At the PBEsol level, tetragonal NbV4W5 (space group P4/mmm) shows an average DOS within approximately ±0.2 eV of the Fermi level of 0.760 states/eV per atom, a Voigt–Reuss–Hill shear modulus of 73.00 GPa, a Young's modulus (Voigt–Reuss–Hill average) of 200.3 GPa, a stiffness matrix element C11 of 394.8 GPa, a stiffness matrix element C12 of 187.3 GPa and a stiffness matrix element C13 of 193.5 GPa.
At the r2SCAN level, a rhombohedral CoPd2Ni(11-20) slab (space group R3m) (6.6 Å thick) shows an average DOS within approximately ±0.2 eV of the Fermi level of 0.747 states/eV per atom, a spin polarisation near the Fermi level of -56.97 % and a maximum site-projected spin moment of 2.234 μ_B.
At the r2SCAN level, an orthorhombic VCr3(001) slab (space group Cmcm) (4.0 Å thick) shows an average DOS within approximately ±0.2 eV of the Fermi level of 1.301 states/eV per atom.
At the r2SCAN level, an orthorhombic BaNiGe(001) slab (space group Cmce) (15.4 Å thick) shows an average DOS within approximately ±0.2 eV of the Fermi level of 0.830 states/eV per atom.
At the HSE06 level, a hexagonal HfRhGe(10-10) slab (space group P-62m) (22.7 Å thick) shows an average DOS within approximately ±0.2 eV of the Fermi level of 0.424 states/eV per atom.
At the r2SCAN level, a cubic TiNbVIr(110) slab (space group F-43m) (8.7 Å thick) shows an average DOS within approximately ±0.2 eV of the Fermi level of 0.945 states/eV per atom.
At the MS-B86bl level, a (101) film of Sc2O (about 12 Å thick, with Lu for the outermost Sc) shows an average DOS within approximately ±0.2 eV of the Fermi level of 0.844 states/eV per atom.
At the PBEsol level, a hexagonal Hf3RhAu2Al3(10-10) slab (space group P-62m) (11.5 Å thick) shows an average DOS within approximately ±0.2 eV of the Fermi level of 0.544 states/eV per atom.
According to r2SCAN+SOC, orthorhombic LaPtGa2 (space group Cmcm) has an average DOS within approximately ±0.2 eV of the Fermi level of 0.575 states/eV per atom.
According to r2SCAN+rVV10, an orthorhombic CaRuO3(001) slab (space group Pnma) (10.6 Å thick) has an average DOS within approximately ±0.2 eV of the Fermi level of 0.212 states/eV per atom and a spin polarisation near the Fermi level of -99.65 %.
At the r2SCAN+SOC level, the (100) surface of Ir3Zn7 (space group C2/m) (20.0 Å film) shows an average DOS within approximately ±0.2 eV of the Fermi level of 0.319 states/eV per atom.
According to BEEF-vdW, a tetragonal AgCuSb(100) slab (space group I4/mmm) (8.3 Å thick) has an average DOS within approximately ±0.2 eV of the Fermi level of 0.405 states/eV per atom.
At the PBEsol level, the (11-20) surface of Nb3MoAl2C2 (space group P3m1) (6.1 Å film) shows an average DOS within approximately ±0.2 eV of the Fermi level of 0.747 states/eV per atom.
According to PBEsol, a tetragonal Ir5Rh4(001) slab (space group I4/mmm) (7.6 Å thick) has an average DOS within approximately ±0.2 eV of the Fermi level of 1.537 states/eV per atom.
According to SOGGA, Sc4Au3In (space group R-3m) has an average DOS within approximately ±0.2 eV of the Fermi level of 0.819 states/eV per atom.
At the HSE12s level, a hexagonal TiAgIn(11-20) slab (space group P6_3/mmc) (7.0 Å thick) shows an average DOS within approximately ±0.2 eV of the Fermi level of 0.719 states/eV per atom.